| Compound | System | Method | Remark | Result |
|---|---|---|---|---|
| Mo(110) clean surface | reaction AlHMe2 → AlMe2* + H* (dissociative adsorption), 1.12 nm² simulation cell | RPBE//r2SCAN+rVV10 | not checked against measurements | reactant adsorption energy (negative if bound) -1.72 eV; reaction energy relative to the separated reactants -1.75 eV |
| Ge(001)-(2×1)-H surface | reaction PH3(g) + H* → PH2* + H2(g) (exchange with a surface group; the two bonds swap partners) at a surface Ge atom, 2.56 nm² simulation cell | HSE06-D3(BJ)//r2SCAN+rVV10 | not checked against measurements | reactant adsorption energy (negative if bound) -0.33 eV; energy of reaction between isolated reactants and isolated products -0.39 eV; reaction energy excluding product desorption (separated reactants to adsorbed products) -0.44 eV; desorption energy of the gaseous product 0.05 eV |